DFT results

Within PBEsol, Cu7Ti2 in C2/m, monoclinic is found to have a mean distance from the Cu site to its first shell of neighbours of 2.557 Å. Sn2InCu6 in C2/m, monoclinic was studied in PBEsol, where its mean distance from the Cu site to its first shell of neighbours equals 2.681 Å. Within r2SCAN, Ba2Cu2PBiO in Cm is found to have a mean distance from the Cu site to its first shell of neighbours of 2.094 Å.